formula, space group, system, functional, remark, result
Cl2 Nb1 S1 Se1, Cm, -, HSE06, -, computed energy band gap 2.04 eV
Bi1 I1 O2 Pb1, Cmcm, -, HSE06, -, heat of formation -1.07 eV per atom
La1 P2 Rh1 Ru1, P4/nmm, -, r2SCAN, -, shear modulus 49 GPa; elastic modulus (E) 130 GPa
ordered In0.5Al0.5Sb, I-42d, -, r²SCAN+rVV10, -, theoretical density 5.05 g/cm3; decomposition energy ΔEd (compound minus competing phases) -1 meV atom⁻¹; cohesive energy 3.22 eV per atom
Co1 Cs1 O2, Cmcm, -, "harmonic phonons (r²SCAN+rVV10, with PBE+U's Born charges)", -, "lowest optical phonon frequency ω_opt(Γ) in r2SCAN (< 0 if imaginary) 58 cm^-1; highest optical phonon frequency at the Gamma point calculated with r2SCAN without LO/TO splitting 695 cm^-1; lowest r2SCAN phonon frequency at zone-boundary points q = G/2 (negative if imaginary) 30 cm^-1; r²SCAN minimum phonon frequency (negative if imaginary, otherwise set to 0) 0 cm^-1; maximum phonon frequency (r2SCAN) 745 cm^-1; average phonon frequency ⟨ω⟩ calculated with r2SCAN 299 cm^-1"
La3Te2I2, R-3m, -, vdW-DF3-opt2, -, V/N 36.4 Å³/atom
I6 Pt1 Rb2, P4/mnc, -, r²SCAN+rVV10, -, heat of formation -0.91 eV per atom
Ni7O8, Fm-3m, -, r2SCAN, -, theoretical density 6.36 g/cm3; decomposition energy ΔEd (compound minus competing phases) -10 meV atom⁻¹; cohesive energy 4.84 eV per atom
In1 Se6 Si2 Tl1, P1, -, r²SCAN+rVV10, -, computed direct gap Eg^dir 2.71 eV
CoFeO3, R3c, -, r2SCAN, -, magnetic moment per atom 0.00 μB per atom
F4 K2 Ni1, I4/mmm, -, r2SCAN, -, theoretical density 3.39 g/cm3; decomposition energy ΔEd (compound minus competing phases) -7 meV atom⁻¹; cohesive energy 4.15 eV per atom
Cl6 K2 Mn1, Fm-3m, -, "r²SCAN+U+rVV10 fit to orders, mean field", -, Néel temperature in the mean-field approximation from a fit to the energies of magnetic configurations 9 K
Ge2 Si4 V3, I4/mmm, -, r2SCAN, -, theoretical density 5.74 g/cm3; decomposition energy ΔEd (compound minus competing phases) 135 meV atom⁻¹; cohesive energy 4.76 eV per atom; electronic density of states at the Fermi level N(EF) 0.39 per eV per atom
S9 Te3, R3, -, r²SCAN+rVV10, -, first-step O2 uptake by mass 25.0 %
Cu3 Na1 Te2, R-3m, -, HSE06, -, computed direct gap Eg^dir 1.14 eV
Ag2 Cl6 Pd1, C2/m, -, r2SCAN, -, V/N 24.1 Å³/atom
Na1 Sb1 Zn1, P-6m2, -, HSEsol, -, computed energy band gap 0.46 eV
Pb2 Pt1, Pa-3, -, r2SCAN, -, V/N 25.9 Å³/atom
Cs1 Cu1 O1, Cmcm, -, r²SCAN+rVV10, -, theoretical density 4.67 g/cm3; decomposition energy ΔEd (compound minus competing phases) -48 meV atom⁻¹; cohesive energy 3.68 eV per atom
Ba1 Ni4 S4, Cmmm, -, r2SCAN, the magnetic order is undecided, energy advantage of parallel spin alignment over the best alternative arrangement 4 meV per magnetic atom
B2 Co1 Fe3, Fmm2, -, PBE, -, V/N 8.9 Å³/atom
Cu3 In1 Pt1 Tm1, R3m, -, r2SCAN, -, theoretical density 11.75 g/cm3; decomposition energy ΔEd (compound minus competing phases) 24 meV atom⁻¹; electronic density of states at the Fermi level N(EF) 0.41 per eV per atom
Mg1 N3 Sr1 V1, P21/c, -, r2SCAN, -, magnetic moment per atom 0.00 μB per atom
YPt2Si2, I4/mmm, no spin, r2SCAN, -, V/N 17.6 Å³/atom